Computed values

* InGaZnO4 in a low-density amorphous state at 5.53 g/cm³, O atom (neighbours Ga at 1.85 Å (which has 4 O), Zn at 2.06 Å (5 O), In at 2.18 Å (5 O); 1.74 Å from the defect) at an O vacancy (charge +2; the missing O was bonded to 2 In and 2 Zn; nearest metals In at 2.0 Å, Zn at 2.5 Å, In at 2.6 Å, Zn at 3.1 Å and Zn at 3.3 Å), smeared by 1 eV, energy axis anchored to the peak position measured for ZnO: LAK with a full core hole on r2SCAN geometries (remark: not checked against measurements; a learned potential made the glass; includes a lasting rearrangement of the glass) O K-edge XAS peak cross-section (1st of 3 peaks) 1.19 Mb, σ_peak (O K-edge, 2nd of 3 peaks) 0.46 Mb, photoabsorption cross-section σ at the 3rd of 3 O K-edge peaks 0.46 Mb
* amorphous phase of In-Ga-Zn-O with 1:4:1 cation stoichiometry, O atom (neighbours Ga at 1.80 Å (which has 4 O), Ga at 2.04 Å (5 O), In at 2.14 Å (6 O)), defect-free quenched configuration #1, spectral broadening 1 eV, measured ZnO peak used as the energy calibration standard: LAK with a full core hole on r2SCAN geometries (remark: not checked against measurements; a learned potential made the glass) O K-edge XAS peak cross-section (1st of 5 peaks) 1.10 Mb, σ_peak (O K-edge, 2nd of 5 peaks) 0.68 Mb, photoabsorption cross-section σ at the 3rd of 5 O K-edge peaks 0.58 Mb, O K-edge absorption cross section at the 4th of 5 peaks 0.49 Mb, O K-edge absorption cross section at the 5th of 5 peaks 0.40 Mb